DFT results

formula & case & method & remark & result \\
\hline
a-HfO$_{2}$ with a surface OH coverage of 6.7 per nm² & reaction O-[C2H6ClSi]* + Hf(NMe2)4 → O-Hf(NMe2)3* + [C2H6ClSi]NMe2 (Hf(NMe2)4 = tetrakis(dimethylamido)hafnium) at a full inhibitor layer of dichlorodimethylsilane (bound by SiMe2Cl2 + H* → SiC2H6Cl* + HCl; 3.3 per nm²), lateral cell area 1.19 nm², under 10 Pa of gas & transition-state theory on ωB97M-V//r2SCAN+rVV10 & not checked against measurements; a higher saddle may lie on the way; an unconfirmed saddle; one patch of a glass that a learned potential made; with estimated vibrations & Arrhenius activation energy referenced to the adsorbed state at 250 °C 1.72 eV; log10(k/s⁻¹) from the adsorbed state at 250 °C -5.9; log10(k_−1/s⁻¹) for the reverse step at 250 °C 8.8; log10 of the reactive sticking probability at 250 °C -17.1 \\
a-SiO$_{2}$ with a surface OH coverage of 4.1 per nm² & reaction O-[C3H9Si]* + Si(NCO)4 → O-Si(NCO)3* + [C3H9Si]NCO at a full inhibitor layer of (dimethylamino)trimethylsilane (bound by SiMe3(NMe2) + H* → SiC3H9* + C2H7N; 2.8 per nm²), less one molecule per cell,, lateral cell area 1.45 nm², under 10 Pa of gas & transition-state theory on HSE06-D3(BJ)//r2SCAN+rVV10 & not checked against measurements; one patch of a glass that a learned potential made; the slab has a lower form; with estimated vibrations & log10(k/s⁻¹) from the adsorbed state at 250 °C -13.2 \\
bare Ru(0001) & reaction Hf(NMe2)4 → Hf(NMe2)3* + NMe2* (Hf(NMe2)4 = tetrakis(dimethylamido)hafnium) at a full inhibitor layer of CF3C2H4SH (bound by CF3C2H4SH → C3H4SF3* + ½ H2; 5.7 per nm²), 1.57 nm² cell & optB88-vdW//r2SCAN+rVV10 & not checked against measurements; a surface atom is drawn up, over an unknown barrier; from a constrained structure, not a true saddle; the inhibitors move aside, over an unknown barrier & E$_{TS}$ relative to the separated reactants 6.46 eV; energy barrier with respect to the adsorbed state 7.19 eV; change in transition-state energy on inhibition, inhibited minus uninhibited, most favourable site on each surface 9.02 eV \\
W(110) (clean surface) & tetrakis(dimethylamido)hafnium adsorbed on a full inhibitor layer of diethyl disulfide (bound by Et2S2 → 2 C2H5S*; 2.7 per nm²), cell footprint 1.48 nm² & transition-state theory on r2SCAN+rVV10 & not checked against measurements; with estimated vibrations & log10 of the molecular desorption rate constant in s⁻¹ at 150 °C 11.8 \\
TiN(111), with a full layer of NH in the places of the next N & reaction N-H* + HfCp(NMe2)3 → N-Hf(NMe2)3* + CpH (HfCp(NMe2)3 = (cyclopentadienyl)tris(dimethylamido)hafnium), 0.93 nm² cell, gas at 10 Pa & transition-state theory on rev-vdW-DF2//r2SCAN+rVV10 & this method missed its lab check on sticking probabilities; crowded by its periodic images; with estimated vibrations & log₁₀ of the net reaction rate per surface site (s⁻¹) at 150 °C, side reactions ignored -23.0; log₁₀ of the net reaction rate per surface site (s⁻¹) at 250 °C, side reactions ignored -19.6; log₁₀ of the net reaction rate per surface site (s⁻¹) at 350 °C, side reactions ignored -17.4; log₁₀ of the net reaction rate per surface site (s⁻¹) at 450 °C, side reactions ignored -15.7 \\
Cu(110) (clean surface) & HfCl4 adsorbed on a full inhibitor layer of aniline (bound by aniline → C6H6N* + ½ H2; 3.7 per nm²), lateral cell area 1.08 nm², under 10 Pa of gas & transition-state theory on optB88-vdW//r2SCAN+rVV10 & not checked against measurements; with estimated vibrations & log10 of the equilibrium fractional coverage by the intact molecule at 250 °C, ignoring reactions -7.4 \\
Mo(110) with a (2×1) array of threefold-coordinated O adatoms at a coverage of 0.5 ML & reaction Hf(NMe2)4 → HfC6H18N3* + C2H6N* (Hf(NMe2)4 = tetrakis(dimethylamido)hafnium) at a full inhibitor layer of butanethiol (bound by BuSH → C4H9S* + ½ H2; 5.0 per nm²), less one molecule per cell,, lateral cell area 1.82 nm², under 10 Pa of gas & transition-state theory on rev-vdW-DF2//r2SCAN+rVV10 & not checked against measurements; from a constrained structure, not a true saddle; the final products' energy is unknown; the inhibitors move aside, over an unknown barrier; the reference layer relaxed to a lower form; with estimated vibrations & log₁₀ of the net reaction rate per surface site (s⁻¹) at 150 °C, side reactions ignored -40.9; log₁₀ of the net reaction rate per surface site (s⁻¹) at 250 °C, side reactions ignored -34.5; log₁₀ of the net reaction rate per surface site (s⁻¹) at 350 °C, side reactions ignored -30.1 \\
(0001) surface of β-Si$_{3}$N$_{4}$ bearing 6.0 Si-H bonds and 6.0 NH groups per square nanometer & reaction Si-H* + MoCl5 → Si-MoCl4* + HCl, cell footprint 1.50 nm² & rev-vdW-DF2//r2SCAN+rVV10 & r2SCAN+rVV10 missed its lab check on barriers; an approximate top, which may be no true saddle; includes a rearrangement of the surface; the adsorbed molecule has a nearly broken bond & energy barrier with respect to the adsorbed state 1.02 eV \\